{"formula": "HCOOH* → HCO* + OH* on C6H6/Mo(321) (C6H6 precoverage = 1.2 nm⁻²)", "case": "periodic surface cell of 1.67 square nanometres", "xc": "harmonic transition-state theory on RPBE//rev-vdW-DF2", "remark": "any barrier to entering the layer is left out", "log10 of the reaction probability per collision from the gas (300 °C, if the layer doesn't block it)": -0.1}
{"formula": "the reaction Ru(PhEt)(chd)* → Ru(cyclo[CH2CHCHCHCHCH])(PhEt)* + H* on Ru(10-15) precovered with 5.9 O per nm²", "case": "1.69 nm² cell, PhEt: ethylbenzene, chd: 1,3-cyclohexadiene", "xc": "harmonic transition-state theory on RPBE//rev-vdW-DF2", "remark": "the layer rearranges into a higher form than its reference, and a lower one may exist; the search may have missed a lower arrangement of the layer; may be too fast, as any rise to the separated fragments isn't counted", "log10 of the reaction probability per collision from the gas (300 °C, if the layer doesn't block it)": -8.5}
{"formula": "HCOOH* → HCO* + OH* step on acac-precovered Rh(111) (1.3 acac nm⁻²)", "case": "1.57 nm² cell, acac: acetylacetonate", "xc": "harmonic transition-state theory on optB88-vdW//rev-vdW-DF2", "remark": "the same calculation in rev-vdW-DF2 missed its lab check on clean surfaces' barriers; the barrier may be too high, as the path starts above the reactants' lowest state; any barrier to entering the layer is left out", "log10 of the reaction probability per collision from the gas (300 °C, if the layer doesn't block it)": -1.6}
{"formula": "O loss from adsorbed HCHO to give CH2* and O* on Ir(111) after preadsorption of 1.9 C5H5 per nm²", "case": "periodic surface cell of 1.61 square nanometres", "xc": "harmonic transition-state theory on r²SCAN+rVV10//rev-vdW-DF2", "remark": "the same calculation in rev-vdW-DF2 missed its lab check on clean surfaces' barriers; the layer has a lower arrangement that the search missed; any barrier to entering the layer is left out", "log10 of the reaction probability per collision from the gas (300 °C, if the layer doesn't block it)": -2.7}
{"formula": "Rh(CH2CHCH2)(CO)2* scission to Rh(CH2CHCH)(CO)2* + H* on Si-terminated RhSi (011) (MnP structure type, axis convention b < a < c) precovered by 20.2 Rh nm⁻²", "case": "periodic surface cell of 1.58 square nanometres", "xc": "harmonic transition-state theory on RPBE//rev-vdW-DF2", "remark": "the barrier may be too high, as the path starts above the reactants' lowest state; may be too fast, as any rise to the separated fragments isn't counted", "log10 of the reaction probability per collision from the gas (300 °C)": 0.0}
{"formula": "reaction AlH3(N(CH3)3)* → AlH2(N(CH3)3)* + H* on Al-terminated Al3Ta(110) precovered with 8.6 CH3O per nm²", "case": "periodic surface cell of 1.4 square nanometres", "xc": "harmonic transition-state theory on r²SCAN+rVV10//rev-vdW-DF2", "remark": "the same calculation in rev-vdW-DF2 missed its lab check on clean surfaces' barriers; the layer has a lower arrangement that the search missed; the surface itself rearranges; the layer rearranges into a higher form than its reference, and a lower one may exist; any barrier to entering the layer is left out; only an estimate, as no saddle converged; may be too fast, as any rise to the separated fragments isn't counted", "log10 of the reaction probability per collision from the gas (300 °C, if the layer doesn't block it)": -7.3}
{"formula": "reaction SiHCl3* → SiCl3* + H* on Si-terminated CoSi2(111) precovered with 2.7 Me-amd per nm²", "case": "1.49 nm² cell, Me-amd: N,N'-dimethylacetamidinate", "xc": "harmonic transition-state theory on RPBE//rev-vdW-DF2", "remark": "the layer has a lower arrangement that the search missed; the barrier may be too low, as DFT didn't follow the whole path; may be too fast, as any rise to the separated fragments isn't counted", "log10 of the reaction probability per collision from the gas (300 °C, if the layer doesn't block it)": -15.3}
{"formula": "SiCl4(ads) → SiCl3(ads) + Cl(ads) on TaSi2(10-12) (Si termination, I precoverage 6.5 nm⁻²)", "case": "periodic surface cell of 1.53 square nanometres", "xc": "harmonic transition-state theory on optB88-vdW//rev-vdW-DF2", "remark": "the same calculation in rev-vdW-DF2 missed its lab check on clean surfaces' barriers; the barrier may be too high, as the path starts above the reactants' lowest state; the surface itself rearranges; the layer rearranges into a higher form than its reference, and a lower one may exist; the search may have missed a lower arrangement of the layer; DFT didn't follow the whole path; may be too fast, as any rise to the separated fragments isn't counted", "log10 of the reaction probability per collision from the gas (300 °C, if the layer doesn't block it)": -26.3}
{"formula": "the reaction SiH3N(CH3)2* → SiH2N(CH3)2* + H* on Ru/Si-terminated CsCl-type RuSi(110) precovered with 4.1 N(CH3)2 per nm²", "case": "0.97 nm² cell", "xc": "harmonic transition-state theory on RPBE//rev-vdW-DF2", "remark": "the surface itself rearranges; the layer rearranges into a higher form than its reference, and a lower one may exist; an earlier saddle may be higher; may be too fast, as any rise to the separated fragments isn't counted", "log10 of the reaction probability per collision from the gas (300 °C, if the layer doesn't block it)": -12.7}
{"formula": "the reaction Si2H6* → SiH3SiH2* + H* on Si-terminated NbSi2(10-12) precovered with 6.5 Br per nm²", "case": "1.53 nm² cell", "xc": "harmonic transition-state theory on RPBE//rev-vdW-DF2", "remark": "the saddle has no imaginary mode on a rigid slab; the surface itself rearranges; any barrier to entering the layer is left out; DFT didn't follow the whole path", "log10 of the reaction probability per collision from the gas (300 °C, if the layer doesn't block it)": -16.4}
{"formula": "RuH2(PF3)4(ads) → RuH2(PF3)3(ads) + PF3(ads) on the Al-terminated (100) surface of RuAl at a C2H5 precoverage of 4.3 nm⁻²", "case": "periodic surface cell of 1.61 square nanometres", "xc": "harmonic transition-state theory on r²SCAN+rVV10//rev-vdW-DF2", "remark": "the same calculation in rev-vdW-DF2 missed its lab check on clean surfaces' barriers; the barrier may be too high, as the path starts above the reactants' lowest state; may be too fast, as any rise to the separated fragments isn't counted", "log10 of the reaction probability per collision from the gas (300 °C, if the layer doesn't block it)": -13.4}
{"formula": "the reaction SiH3N(CH3)2* → SiH2N(CH3)2* + H* on Si-terminated PtSi(011) (axes b < a < c) precovered with 17.7 Pt per nm²", "case": "1.58 nm² cell", "xc": "harmonic transition-state theory on RPBE//rev-vdW-DF2", "remark": "the saddle has no imaginary mode on a rigid slab; may be too fast, as any rise to the separated fragments isn't counted", "log10 of the reaction probability per collision from the gas (300 °C)": -5.1}